Computed values

We ran r2SCAN+U shifted to the HSE06 gap on K₂HgUI₆ [R3, no. 146] and found that its refractive index at long wavelengths is 1.86, its electronic permittivity is 3.48, its refractive index at 589 nm is 2.09, its birefringence at long wavelengths is 0.016, its birefringence at 589 nm is 0.020 and its onset of direct absorption at 1 per μm is 2.04 eV.

When Pd₈As₂Te [C2/m, no. 12] is calculated with r²SCAN, the reflectance (450 nm) is 48 %, the reflectance (550 nm) is 47 %, the reflectance (633 nm) is 56 % and the reflectance (650 nm) is 57 %.

When SrMg2Zn3 [Cmcm] is calculated with r²SCAN, the absorption of a small sphere in water (400 to 700 nm) is 15 μm²/μm³ and the absorption of a small sphere in water (700 to 1350 nm) is 3.9 μm²/μm³.

We ran r2SCAN+rVV10 on VN3S2Br2 [P-1] and found that its electrons per atom (filled shells, V 3d) is 3.3, its band centre from the valence band top (filled shells, V 3d) is -3.04 eV, its electrons per atom (filled shells, N 2p) is 3.7, its band centre from the valence band top (filled shells, N 2p) is -4.31 eV, its electrons per atom (filled shells, S 3p) is 2.8 and its band centre from the valence band top (filled shells, S 3p) is -4.93 eV.

When ZrRhZn2 [Pmmn] is calculated with r²SCAN, the mean Bader charge (Zr) is 1.57 e, the mean Bader charge (Rh) is -1.20 e and the mean Bader charge (Zn) is -0.19 e.

We ran r²SCAN on Pd5BiAs [P4/mmm] and found that its elastic constant (C11) is 180 GPa, its elastic constant (C12) is 131 GPa, its elastic constant (C13) is 116 GPa, its elastic constant (C33) is 181 GPa, its elastic constant (C44) is 30.7 GPa and its elastic constant (C66) is 12.6 GPa.

When K₄PuO₅ [P1̄, no. 2] is calculated with r²SCAN, the formation energy is -2.20 eV per atom.

When Na2MgSnBr6 [R3] is calculated with r2SCAN+rVV10, the mean electron effective mass is 0.97 electron masses.

When RbBaMoF6 [P-31c] is calculated with r2SCAN+U, the magnetisation is 0.20 T.

We ran r²SCAN on Y₃Mg₃NiPt₂ [P6̄2m, no. 189] and found that its interband ε2 (3 eV) is 8.4 and its interband ε2 (5 eV) is 4.9.

When double perovskite Ba₂DyNbO₆ is calculated with r²SCAN, the bulk over shear modulus is 1.75, the longitudinal sound speed is 6.23 km/s, the transverse sound speed is 3.55 km/s, the mean sound speed is 3.95 km/s, the Debye temperature is 475 K and the minimum lattice thermal conductivity is 1.2 W/(m K).

When K2CaCdSb2 [P-4m2] is calculated with r2SCAN+rVV10, the electrons per atom (filled shells, Sb 5p) is 4.7 and the band centre from the valence band top (filled shells, Sb 5p) is -0.98 eV.